With DFT (r2SCAN), we obtain for Ta3MoSi2 (Fmm2, no. 42) a resistivity ρ at 300 K of 51.4 μΩ-cm.
Calculations on TiAl2 (P21/m) with DFT-PBEsol (remark: doubtful: it relaxed to a cell whose proportions differ from the given one's by over 8%) yield a resistivity ρ at 300 K of 34.0 μΩ-cm.
With DFT (r2SCAN), we obtain for PtAlSi (P4/nmm, no. 129) a resistivity ρ at 300 K of 12.4 μΩ-cm.
Calculations on Ti2VC2Si (P63mc, no. 186) with DFT (r2SCAN) yield a resistivity ρ at 300 K of 32.8 μΩ-cm.
With DFT (r2SCAN), we obtain for Ca2RhNiGe2 (P-4m2, no. 115) a resistivity ρ at 300 K of 47.2 μΩ-cm.
With DFT (r2SCAN), we obtain for TiV4W (F-43m, no. 216) (remark: doubtful) a resistivity ρ at 300 K of 157.2 μΩ-cm.
Calculations on V5RuSi2 (P-4m2, no. 115) with DFT-PBEsol yield a resistivity ρ at 300 K of 45.4 μΩ-cm.
With DFT-PBEsol, we obtain for Ti3VC2As2 (P3m1, no. 156) (in the Ti3VC2Sb2 lattice) a resistivity ρ at 300 K of 38.7 μΩ-cm.
With DFT-PBEsol, we obtain for V6CN2 (P-31m) (on the lattice of Ta6CN2) a resistivity ρ at 300 K of 86.7 μΩ-cm.
Calculations on ZrPdAg (I4mm, no. 107) with DFT-PBEsol yield a resistivity ρ at 300 K of 17.8 μΩ-cm.
With DFT (r2SCAN), we obtain for Nb2WMo (C2/m, no. 12) a resistivity ρ at 300 K of 5.4 μΩ-cm.
With DFT-PBEsol, we obtain for Ti3Ru2In3 (P-62m) a resistivity ρ at 300 K of 72.2 μΩ-cm.